Simulation summary

| Crystal | Space group | Method | Remark | low-frequency dielectric constant | experimental value |
|---|---|---|---|---|---|
| NaBrO3 | P213 | DFT (r2SCAN) | - | 5.8 | static permittivity 5.7 (298 K, constant stress, at 1 kHz) |
| alpha-SnSe | Pnma | PBE+D3 | - | 54.4 | static permittivity 45 (orthorhombic, distorted NaCl) |
| rhombohedral KIO3 | - | revPBE | it relaxed far from the starting structure | 8.5 | KIO3 (P1): static permittivity 16.9 (at 2 MHz) |
| bismuthinite (Bi2S3) | Pnma | r2SCAN+rVV10 | - | 64.7 | static permittivity 100 (single crystal) |
| PbO | P4/nmm | r2SCAN+rVV10 | - | 15.8 | static permittivity 25.9 (tetragonal) |
| zincblende CuI | - | DFT (r2SCAN) | - | 7.0 | static permittivity 6.5 |
| Ca2AlNbO6 | P21/c | revPBE+D3 | - | 24.0 | static permittivity 27 (ceramic, at 7.02 GHz) |
| zincblende AlSb | - | BLYP | - | 13.9 | static permittivity 11.2 |